{"formula": "luzonite Ga3AlAs4", "sg": "P-43m", "case": "C on Al's site, an ordered alloy", "xc": "DD-RSH-CAM", "nearest-neighbour C–As distance, charge state +1 [Å]": 2.09, "off-center distance of the C dopant, charge state +1 [Å]": 0.02, "nearest-neighbour C–As distance, charge state 0 [Å]": 2.13, "off-center distance of the C dopant, charge state 0 [Å]": 0.01, "nearest-neighbour C–As distance, charge state -1 [Å]": 1.97, "off-center distance of the C dopant, charge state -1 [Å]": 1.07}